r2SCAN run on GaIn₅N₆ in P31m, mercury substituting for indium (site 2 of 2), 1 of 15 replaced finished: unit-cell edge length a = 6.049 angstrom, c = 5.639 angstrom, average distance from the dopant site to its 4 nearest neighbors = 2.311 angstrom, relative change in volume per atom = 0.599 %
r²SCAN+D3(BJ) run on W3MoS4Te4 in Pm finished: formation energy per atom = -0.52 eV per atom